DFT results

## V2PdSi2 in Immm, on the lattice of Ti2PdSi2
PET-OMAD-S (machine-learned potential) results
remark: without LO-TO splitting
highest Γ-point phonon frequency: 490 cm^-1